r2SCAN ΔSCF gives a W atom (bonded to 1 O at 2.16 Å, 1 Si at 2.61 Å and 8 W at 2.65 to 3.25 Å; 2.0 Å from the defect's centre; in the electrode's outer plane) at an O vacancy (1.7 Å into the amorphous SiO2 from the electrode's outer plane) in a stack of amorphous SiO2 between W(110) electrodes with 1.8 more O per nm² (remark: atoms' shifts narrowly missed their lab check; one small model of the interface; the stack has a lower, rebuilt form) a W 4f core-level shift relative to the same atom in the defect-free structure of -0.29 eV.
r2SCAN ΔSCF gives Re_{W} in 2H-WSe2 (2H polytype, at the measured lattice, charge -1, atom: W with 6 Se at 2.51 to 2.56 Å, 3.6 Å from the defect) (remark: such values missed their lab check, which had only other elements) a W 4f core-electron binding energy shift (ΔCEBE) relative to the pristine lattice of -0.65 eV, an initial-state term of ΔEB(W 4f) (defective minus perfect crystal) of -0.54 eV and a final-state term of the W 4f CLS (referenced to the defect-free bulk) of -0.11 eV.
r2SCAN ΔSCF gives Mo on W's site next to a vacancy of S in 2H-WS2 (space group P63/mmc) (2H polytype, at the measured lattice, charge 0, atom: W with 5 S at 2.36 to 2.40 Å and 1 Mo at 3.03 Å, 2.4 Å from the defect) (remark: such values missed their lab check, which had only other elements) a W 4f core-electron binding energy shift (ΔCEBE) relative to the pristine lattice of -0.09 eV, an initial-state term of ΔEB(W 4f) (defective minus perfect crystal) of 0.00 eV and a final-state term of the W 4f CLS (referenced to the defect-free bulk) of -0.09 eV.
r2SCAN ΔSCF on HSE06+D3(BJ) geometries predicts that a W atom (bonded to 5 Se at 2.47 to 2.55 Å; 2.6 Å from the defect's centre; 3.0 Å into the monolayer WSe2 from the other interface) at a Se vacancy (charge -2; 1.6 Å into the monolayer WSe2 from the interface) in a stack of amorphous HfO2 on monolayer WSe2 (remark: atoms' shifts narrowly missed their lab check; one small model of the interface) has a W 4f core-level shift relative to the same atom in the defect-free structure of -1.32 eV.
PBEsol ΔSCF on r2SCAN geometries predicts that a W atom (bonded to 10 W at 2.65 to 3.15 Å and 1 Hf at 3.15 Å; 3.8 Å from the defect's centre; in the electrode's outer plane) at N on O's site (1.5 Å outside the electrode's outer plane) in a stack of W(110)/m-HfO2(010)/W(110) MIM stack (remark: atoms' shifts narrowly missed their lab check; one small model of the interface; atoms move off their sites) has a W 4f core-level shift relative to the same atom in the defect-free structure of -0.46 eV, an initial-state term of ΔEB(W 4f) relative to the same atom in the defect-free model of -0.46 eV and a final-state contribution to the W 4f core-level shift relative to the same atom without the defect of 0.00 eV.